Simulation summary

## bare (110)-oriented NiAl surface, ordered monolayer of the thiol C6H5F9S (R-SH → RS* + ½ H2, R = 1H,1H,2H,2H-perfluorohexyl), 2.47 molecules per nm², 2 per cell
rev-vdW-DF2 results
remark: this kind of calculation missed its lab check
monolayer height, measured from the uncoated surface's highest atom to the molecules' highest atom with H omitted: 7.2 Å